r²SCAN+rVV10 run on Cu3AsS4 in I-42m finished: shear modulus = 35 GPa, Young's modulus = 93 GPa [experiment: Cu3AsS4 (phase not stated): shear modulus 47.5 GPa (298 K, ultrasound), Young's modulus 132 GPa (298 K)]
r²SCAN+U+rVV10 run on rubidium manganese iodide (Rb7Mn2I11) in C2/c finished: shear modulus = 6 GPa, Young's modulus = 14 GPa
r2SCAN run on Mn13Pd7Si in Imm2 finished: shear modulus = 43 GPa, Young's modulus = 114 GPa
r²SCAN+U+rVV10 run on Mg3Co9Si16O39CNF9 in P1 finished: shear modulus = 32 GPa, Young's modulus = 83 GPa
r²SCAN+U run on lanthanum copper nickel oxide (La2CuNiO5) in C2/c finished: shear modulus = 41 GPa, Young's modulus = 110 GPa
r²SCAN+rVV10 run on Li3Bi (trilithium bismuthide) in P63/mmc finished: shear modulus = 23.3 GPa, Young's modulus = 54.2 GPa
r2SCAN run on TaAg4Sb3O12 in R3m finished: shear modulus = 73 GPa, Young's modulus = 189 GPa
PBEsol run on actinium iron germanide (AcFe2Ge2) in I4/mmm finished: shear modulus = 63 GPa, Young's modulus = 158 GPa
r2SCAN run on zinc gold indium oxide (Zn2AuInO4) in R3m finished: shear modulus = 38 GPa, Young's modulus = 105 GPa
r2SCAN run on LuIrB4 in Pbam finished: shear modulus = 142.5 GPa, Young's modulus = 358 GPa
r2SCAN run on Mn-Zn compound MnZn2 in Fd-3m finished: shear modulus = 73 GPa, Young's modulus = 175 GPa
r2SCAN run on Cr6Ga2GeCN2 in R-3m finished: shear modulus = 77 GPa, Young's modulus = 194 GPa
r²SCAN+rVV10 run on CrTeI in F-43m finished: shear modulus = 17 GPa, Young's modulus = 42 GPa
PBEsol run on Ti2MnCuAl4 in P4/mmm finished: shear modulus = 72 GPa, Young's modulus = 179 GPa
r²SCAN+U run on lithium chromium technetium oxide (LiCrTc2O6) in R3 finished: shear modulus = 93 GPa, Young's modulus = 237 GPa
r2SCAN run on spinel Ti2CuS4 finished: shear modulus = 41 GPa, Young's modulus = 108 GPa